the surface reaction CHC(O)CHCO* + O* ⟶ CC(O)CHCO* + OH* on the Ru(10-11) slab was studied in harmonic transition-state theory on optB88-vdW//rev-vdW-DF2 (remark: the same calculation in rev-vdW-DF2 missed its lab check on barriers), where its log10 of the forward rate constant in s⁻¹ (200 °C, per site at unit coverages) equals -2.5, its log10 of the forward rate constant in s⁻¹ (300 °C, per site at unit coverages) equals 0.2, its log10 of the forward rate constant in s⁻¹ (400 °C, per site at unit coverages) equals 2.2 and its log10 of the backward rate constant in s⁻¹ (300 °C, per site at unit coverages) equals 2.3.
the reaction Mo(CO)* → Mo* + CO* on Mo(111) was studied in harmonic transition-state theory on r2SCAN+rVV10//rev-vdW-DF2 (remark: the same calculation in rev-vdW-DF2 missed its lab check on barriers), where its log10 of the forward rate constant in s⁻¹ (200 °C) equals 10.3, its log10 of the forward rate constant in s⁻¹ (300 °C) equals 10.7, its log10 of the forward rate constant in s⁻¹ (400 °C) equals 11.0 and its log10 of the backward rate constant in s⁻¹ (300 °C, per site at unit coverages) equals 9.4.